With DD-RSH-CAM, we obtain for Ni substituting for Si in zircon (ZrSiO4) a dNN(Ni–O) at q = +1 of 1.72 Å, a distance of the Ni atom from the lattice site, charge +1 of 0.26 Å, a dNN(Ni–O) at q = 0 of 1.75 Å, a distance of the Ni atom from the lattice site, charge 0 of 0.19 Å, a dNN(Ni–O) at q = -1 of 1.79 Å and a distance of the Ni atom from the lattice site, charge -1 of 0.00 Å.
Calculations on Zn2SnO4 (P4122) with 6.25% of the Zn sites occupied by Ta (1.5×10²¹ cm⁻³) (charge-neutral periodic doping, site bonded to 6 oxygen atoms, cell fixed to the undoped r2SCAN lattice, dopant site symmetry 1, no spin-orbit interaction) with HSE06 on r²SCAN geometries (remark: not checked against measurements) yield a change in VBM energy due to doping, with the host atom cores as reference of -0.090 eV, a valence-band-edge spectral weight after doping of 82 %, a tantalum character of the valence band edge of 0.3 % and a VBM spin splitting (minority − majority) of 0.009 eV.
With r²SCAN+rVV10, we obtain for a free-standing (001) film of 6 cation layers cut from monoclinic (P21/c) Hf0.5Zr0.5O2 (Hf and Zr in alternate planes, 2×1 cell, bare, doped with 2 Dy for Hf and 1 O vacancy per 53 Å² cell, dopants in the second cation layer at the face with the lower vacuum level before doping) (remark: not checked against measurements) a mean change on doping in the bond vectors of cation layer 1, counted from the face with the higher vacuum level before doping of 0.04 Å, a mean change on doping in the bond vectors of cation layer 2, counted from the face with the higher vacuum level before doping of 0.05 Å, a mean change on doping in the bond vectors of cation layer 3, counted from the face with the higher vacuum level before doping of 0.09 Å, a mean change on doping in the bond vectors of cation layer 4, counted from the face with the higher vacuum level before doping of 0.20 Å, a mean change on doping in the bond vectors of cation layer 5, counted from the face with the higher vacuum level before doping of 0.60 Å and a mean change on doping in the bond vectors of cation layer 6, counted from the face with the higher vacuum level before doping of 0.78 Å.
Calculations on gaseous CuCl(NH2) (name: amidochlorocopper) with binary-encounter-Bethe (BEB) theory on G0W0 levels//ωB97X-D3(BJ) (remark: not checked against measurements) yield a σ_max (total electron-impact ionization) of 9.26 Å² and an electron energy at the peak of the ionisation cross section of 94 eV.
With DFT (r2SCAN), we obtain for Fe substituting for Ga complexed with Zn substituting for Ga in β-Ga2O3 (most stable geometry for each charge state) (remark: not checked against measurements) a relaxation volume in charge state -1 with the Fermi level at the valence band maximum of 4.8 Å3 and a defect relaxation volume in charge state -1 at EF = E_CBM of -2.4 Å3.
Calculations on Mn substituting for Ga complexed with Sc substituting for Ga in wurtzite GaN (charge 0, spin 2, about Cs symmetry, nucleus: Ga with 4 N at 1.94 to 1.96 Å, 3.12 Å from the atom with the most spin, mean of 2 alike) with hybrid DFT (HSE06) yield a CQ(⁶⁹Ga) of 5.56 MHz, an electric field gradient asymmetry parameter of 0.44, a Voronoi spin population of the atom of 0.003 electrons, a s-projected spin magnetization within the atom's PAW sphere of 0.002 electrons and a site-projected net spin of p character (PAW sphere) of 0.002 electrons.
Calculations on gaseous Ga(NEtMe)3 (name: tris(ethylmethylamido)gallium) with G0W0@ωB97X-D3(BJ)//ωB97X-D3(BJ) (remark: not checked against measurements) yield an EB of occupied level 8 (numbered from the HOMO, degenerate levels grouped) of 13.6 eV, an EB of occupied level 9 (numbered from the HOMO, degenerate levels grouped) of 13.7 eV, an EB of occupied level 10 (numbered from the HOMO, degenerate levels grouped) of 14.2 eV, an EB of occupied level 11 (numbered from the HOMO, degenerate levels grouped) of 14.6 eV, an EB of occupied level 12 (numbered from the HOMO, degenerate levels grouped) of 14.9 eV and an EB of occupied level 13 (numbered from the HOMO, degenerate levels grouped) of 15.4 eV.
With HSE06-D3(BJ)//r²SCAN+rVV10, we obtain for the reaction I* + H* → HI(g) (recombinative desorption) at the two atoms of one dimer (Ge-I and Ge-H) on Ge(001)-(2×1):H surface, apart from the reacting sites (2.56 nm² supercell) (remark: r2SCAN+rVV10 missed its lab check on barriers; no saddle was found) an activation energy Ea of 2.51 eV.
Calculations on an As vacancy complexed with H near the interface of coherently strained In0.5Ga0.5As on InP(001) (d_int = 0.8 Å (in In0.5Ga0.5As, from interface #1)) with DFT (r2SCAN) (remark: one site in one model; one charge is only metastable; its depth differs with its charge; the same calculation in HSE06 missed its lab check) yield a (+2/+1) charge transition level above the VBM of In0.5Ga0.5As of 0.23 eV and a (+2/0) charge transition level above the VBM of In0.5Ga0.5As of -0.07 eV.
Calculations on a surface O atom (bonded to 4 La; 0.9 Å below the adsorbate-free surface's top heavy atom; one of 3 alike) beside reacted hexafluorobutadiene (split into 3 × F (on La) and C4F3 (on La and O)) on clean h-La2O3(0001) surface (at a coverage of 0.83/nm²) with r²SCAN ΔSCF on r²SCAN+rVV10 geometries (remark: its lab check passed, but had no case like this; the substrate's O line converged slowly; other products may be lower; a little less sure, as it converged slowly) yield an O 1s binding energy shift relative to the substrate peak of 0.08 eV and an O 1s XPS shift due to final-state effects, measured from the substrate's own peak of 0.19 eV.
With harmonic transition-state theory on optB88-vdW//rev-vdW-DF2, we obtain for the conversion of adsorbed BH3 to adsorbed BH2 plus adsorbed hydrogen on Ir(211) covered beforehand by 1.6 hfac per nm² (1.82 nm² cell, hfac: hexafluoroacetylacetonate) (remark: the same calculation in rev-vdW-DF2 missed its lab check on clean surfaces' barriers; an adsorbed state may be short-lived; no saddle, as the path falls straight to the products; may be too fast, as any rise to the separated fragments isn't counted; a reactant or product has no intact minimum; further bonds break past the saddle) a log10 of the site-normalized backward rate constant in s⁻¹ at unit coverages, 300 °C of 11.0.
Calculations on the gas-phase ion-pair formation e⁻ + RhCp(NH3) → RhCp⁻ + NH3⁺ + e⁻ with CCSD(T)//ωB97X-D3(BJ) (remark: not checked against measurements) yield a 0 K thermochemical threshold energy of 10.54 eV.
With PBEsol ΔSCF on r²SCAN+rVV10 geometries, we obtain for a surface O atom (bonded to 2 Hf; 0.7 Å below the adsorbate-free surface's top heavy atom) beside the adsorbed product of the step O-H* + O-MoO2Cl* → (O)2MoO2* + HCl (earlier: MoO2Cl2 binds at O-H and loses Cl as HCl) on hydroxylated monoclinic HfO2(-111), with 2.3 terminal OH and 2.3 bridging OH per nm² (coverage 0.76 per nm²) (remark: its lab check passed, but had no case like this; the product may have lower forms) an O 1s BE (vs. E_vac of the adsorbate-free surface, one-point calibration to experiment) of 534.40 eV and an O 1s binding energy shift relative to the substrate peak of -0.95 eV.
Calculations on Pb-doped SrTiO3 perovskite (6 Pb replacing Sr per 8 f.u.) (single quasirandom supercell, fully relaxed at zero pressure, P4mm phase, pseudocubic lattice parameters a ≤ b ≤ c) with DFT (PBEsol) (remark: not checked against measurements) yield an a of 3.884 Å, a lattice constant b of 3.884 Å, a lattice constant c of 4.091 Å, a formula unit volume Vfu of 61.71 Å3 and an average inter-octahedral bond angle at the shared anions of 168.1 deg.
Calculations on Mo((CH3)3CN)2Cl2 adsorbed on Mo(110) precovered with 6.8 Cl per nm² (1.75 nm² cell) with optB88-vdW//rev-vdW-DF2 (remark: the same calculation in rev-vdW-DF2 missed its lab check on clean surfaces; a ligand has nearly left the adsorbed molecule) yield a chemisorption or physisorption energy (negative if bound) of -2.00 eV.
Calculations on a C atom (in C5H12CuNO; bonded to 2 H, N and C) of the adsorbed product of the step Si-H* + Cu(dmap)2 → Si-Cu(dmap)* + Hdmap (dmap = 1-dimethylamino-2-propoxo) on H–Si(100)(2×1) with one Si–H bond per dimer atom (at a coverage of 0.85/nm²) with r²SCAN on r²SCAN+rVV10 geometries (remark: the product may have lower forms) yield a Bader effective charge of carbon in the ground state of 0.32 e, a final-state partial charge on C from Bader analysis, including the charge of the core hole of -0.76 e and a Bader electrons gained by the adsorbate upon core-hole creation (overestimates the charge transfer) of 0.26.
Calculations on an O dangling bond (backed by one Al and one H) near the interface of amorphous Al2O3 on monolayer WSe2 (0.9 Å into the amorphous Al2O3 from interface 2, total charge 0, reaction: O-H + H′2 → O-H′ + HH′) with RPBE + transition-state theory with a kT/h prefactor (remark: one path at one site in one model; an end point may not be fully relaxed; not checked against measurements) yield a common logarithm of the forward rate coefficient in s⁻¹, with zero-point correction, at 125 °C of -5.6, a common logarithm of the forward rate coefficient in s⁻¹, with zero-point correction, at 400 °C of 2.2, a log10(k_rev/s⁻¹) with zero-point energy correction at 125 °C of -5.5 and a log10(k_rev/s⁻¹) with zero-point energy correction at 400 °C of 2.3.
With HSE06 ΔSCF on r²SCAN geometries, we obtain for a Ga atom (neighbours O at 1.82, 1.83, 1.86 and 1.88 Å; nearest metal Ga at 2.82 Å; 1.96 Å from the defect) at an O vacancy (charge +2; the missing O was bonded to 3 Ga; nearest metals Ga at 2.0 Å, Ga at 2.1 Å, Ga at 2.7 Å, Ga at 2.7 Å and Zn at 3.2 Å) in Ga-Zn-O in the amorphous phase (Ga:Zn at. ratio 5:1) (remark: not checked against measurements; a learned potential made the glass; without the cell's charged background, about 0.2 eV higher per unit of positive charge) an EB(Ga 2p) − ⟨EB(Ga 2p, defect-free film)⟩ of 0.23 eV.
With HSE06 on r²SCAN geometries, we obtain for an O atom (bonded to 2 Ga and 2 Zn; 3.51 Å from the defect) at interstitial H (charge -1; as H on metal; nearest metals Ga at 1.6 Å, Zn at 2.3 Å, Zn at 2.4 Å, Ga at 2.7 Å and Zn at 3.1 Å) in amorphous In-Ga-Zn oxide (In:Ga:Zn = 1:3:2) (remark: such values missed their lab check; a learned potential made the glass; usually not the lowest form at this charge) a ¹⁷O QCC (C_Q) of 3.56 MHz.
Calculations on an ordered monolayer of the phosphonic acid C11H23O3P (R-PO(OH)2 → RPO3H* + ½ H2, R = undec-10-enyl) on (111) face of bare rhodium (packing density 3.22 molecules/nm², 1 per supercell) with r²SCAN+rVV10 on rev-vdW-DF2 geometries (remark: this kind of calculation missed its lab check; such changes were mostly too negative) yield a change in work function after coating (Δφ) of -1.06 eV.
Calculations on Na substituting for Ru in tetragonal Ru2Al3 [I4/mmm, #139] (element-rich limits at μi = μi(pure element) or where a vacancy formation energy reaches zero, other compounds neglected) with optB86b-vdW on r²SCAN geometries (remark: not checked against measurements) yield a solution energy of Na under Ru-rich conditions, relative to bulk Na of 3.31 eV and a solution energy of Na under Al-rich conditions, relative to bulk Na of 1.64 eV.
With rev-vdW-DF2//r²SCAN+rVV10, we obtain for the etch step NF3(g) → 2 F (each on 1 Ti) + NF (on 1 O), with the surface's Ti-O parted (NF3 breaking its N-F bond) on clean rutile TiO2(110) surface (1.15 nm² supercell) (remark: not checked against measurements; sensitive to the slab's thickness) an E_ads before reaction (negative = bound) of -0.33 eV and a reaction energy relative to the separated reactants of -3.64 eV.
Calculations on the post-reaction adduct of the vapor-phase protonolysis Sn(N(CH3)2)4 + HCOOH → Sn(N(CH3)2)3(HCOO) + HN(CH3)2 (multiplicity = 1) with PBE0-D3(BJ)//ωB97X-D3(BJ) (remark: not checked against measurements) yield a relative enthalpy ΔH at 298 K (isolated reactants taken as zero) of -104.3 kJ/mol.
Calculations on Zn on Al's site in zinc-blende AlAs [F-43m] (charge -1, atom: Al with 4 As at 2.43 to 2.47 Å, 4.0 Å from the defect) with r²SCAN ΔSCF (remark: such values missed their lab check, which had only other elements; one k-point can split like atoms by about 0.3 eV) yield an Al 2p core-level binding energy shift from the defect-free crystal of -0.37 eV, an initial-state contribution to the Al 2p core-level shift relative to the perfect crystal of -0.37 eV and a final-state contribution to the Al 2p core-level shift relative to the perfect crystal of 0.00 eV.
With DFT (r2SCAN), we obtain for interstitial Si in cubic Y2O3 [Ia-3] (in the lowest form on its migration path) (remark: a rival form or path lies close; not checked against measurements) a relaxation volume ΔV_rel of the 0 charge state of 16.3 Å3.
Calculations on Sc replacing Cu at the Σ5 [001](210) symmetrical tilt boundary of fcc Cu (1 Sc/(0.14 nm² GB), tension ⊥ GB, T = 0 K, fixed lateral cell, 30-site bicrystal, min. width 3.6 Å, GB–GB distance 12 Å, ε vs. clean bicrystal length, tension > 0) with RPBE (remark: a rearranged structure's, as it has already given way in part) yield a normal stress under 12% tensile strain of 8.1 GPa, a normal stress under 15% tensile strain of 9.0 GPa, a normal stress under 18% tensile strain of 10.0 GPa, a normal stress under 21% tensile strain of 10.5 GPa, a normal stress under 22.5% tensile strain of 10.6 GPa and a normal stress under 23.25% tensile strain of 10.5 GPa.
Calculations on F substituting for O in corundum (Al2O3) (N↑ − N↓ equivalent to 0 μB at q = +1 and 1 μB at q = 0) with DD-r²SCAN + one-dimensional multiphonon theory with HSE06 coupling (remark: one charge is never the lowest (negative U); from an extrapolated curve; other routes probably dominate; such values missed their lab check badly, and real capture can be far faster) yield a σn (direct multiphonon, 300 K, q = +1) of 1.4e-15 cm².
Calculations on the reaction NiCp(NO)* → Ni(NO)* + (Cp)* on Ni-terminated δ-Ni2Si(100) (axes b < a < c) precovered with 22.9 Ni per nm² (supercell area of 1.05 nm²) with RPBE//rev-vdW-DF2 (remark: the saddle has no imaginary mode on a rigid slab; the clean surface was searched harder than the layer) yield a change in transition-state energy from the clean surface, with both energies relative to the gas of -1.35 eV.
Calculations on a surface Ru atom (bonded to 9 Ru, and to O of the adsorbate; 1.2 Å below the adsorbate-free surface's top heavy atom) beside intact adsorbed (3-aminopropyl)triethoxysilane on Ru(0001)-p(2×2)-O (θ = 1/4, hcp sites) (at a coverage of 0.57/nm²) with PBEsol ΔSCF on r²SCAN+rVV10 geometries (remark: its lab check passed, but had no case like this) yield a BE(Ru 3d5/2) relative to the Fermi edge with single-line experimental calibration of 279.65 eV and a Ru 3d5/2 binding energy shift relative to the substrate peak of -0.35 eV.
Calculations on Hf on Si's site next to interstitial O in α-quartz SiO2 [P3221] (charge +2, spin 1, about C1 symmetry, nucleus: O with 1 O at 1.22 Å and 1 Si at 1.90 Å, 1.22 Å from the atom with the most spin) with r²SCAN on HSE06 geometries yield an eQV_zz/h at the ¹⁷O nucleus of -10.2 MHz and a Voronoi spin population of the atom of 0.696 electrons.
Calculations on the gas-phase reaction Al(CH3)(NH2)2 + NH3 → Al(NH2)3 + CH4 with PBE0-D3(BJ)//ωB97X-D3(BJ) (remark: the same calculation in ωB97M-V missed its lab check on activation energies) yield an activation enthalpy ΔH‡ at 298 K for the singlet pathway from isolated reactants of 35.5 kJ/mol.
With DFT (r2SCAN), we obtain for an O atom (neighbours Zn at 2.03 Å (which has 4 O), In at 2.12 Å (5 O), In at 2.20 Å (6 O), In at 2.38 Å (5 O); 3.1 Å from the defect) at an O vacancy holding one H (charge +1; as H on metal; the missing O was bonded to 3 In; nearest metals In at 1.9 Å, In at 2.0 Å, In at 2.1 Å, In at 3.6 Å and In at 3.7 Å) in In-Zn-O in the amorphous phase (In:Zn at. ratio 5:1) (remark: not checked against measurements; a learned potential made the glass; without the cell's charged background, about 0.2 eV higher per unit of positive charge; with the core hole its sign may differ) an initial-state O 1s core-level shift (CLS) from the mean O binding energy in the defect-free film of 0.31 eV and an initial-state O 1s core-level binding energy shift relative to the same atom in the defect-free structure of 0.34 eV.